compound & symmetry & theory & result \\
\hline
Ta$_{5}$Mo$_{4}$Pd & P4/mmm & DFT (r2SCAN) & interband ε$_{2}$ at 0.5 eV 101; interband ε$_{2}$ at 0.75 eV 71; interband ε$_{2}$ at 1 eV 50; interband ε$_{2}$ at 1.25 eV 39; interband ε$_{2}$ at 1.5 eV 33; interband ε$_{2}$ at 2 eV 25 \\
Ag$_{5}$Sn & C2 & DFT (r2SCAN) & product of resistivity and electron mean free path along the least favourable axis 13.6 ×10⁻¹⁶ Ω m² \\
Ti$_{2}$RhPd$_{9}$ & P4/mmm & r²SCAN with spin–orbit coupling & magnetocrystalline anisotropy K 1.56 MJ/m³; magneto-crystalline anisotropy energy E$_{MCA}$ 1.7 meV per magnetic atom \\
KTlCdBr$_{4}$ & P2$_{1}$/m & r²SCAN+rVV10 & V$_{zz}$ at the K nucleus 0.83 ×10²¹ V/m²; asymmetry parameter η of the K EFG tensor 0.95; magnitude of the K quadrupole coupling constant 1.22 MHz; highest K NQR frequency 0.693 MHz; V$_{zz}$ at the Tl nucleus -4.56 ×10²¹ V/m²; asymmetry parameter η of the Tl EFG tensor 0.89 \\
RbPb$_{2}$IO$_{6}$ & P2$_{1}$/c & DFT (r2SCAN) & electron band mass 1.10 m0 \\
NH4V3O7 & P-1 & r²SCAN+U+rVV10 & a-axis hole mass m$_{h}$,a 2.3 m0; hole effective mass at 6° from the normal to the ac plane 26 m0 \\
InPu2F8 & Cm & DFT (r2SCAN) & formation enthalpy -3.6 eV atom⁻¹ \\
salesite (Cu(IO$_{3}$)(OH)) & - & r²SCAN+rVV10 & Néel temperature T$_{N}$ 26 K; molecular-field ordering temperature 93 K; Weiss constant θ -81 K; magnon bandwidth 51 meV; maximum spin-wave velocity 24 km s⁻¹; smallest spin wave velocity 3.3 km s⁻¹ \\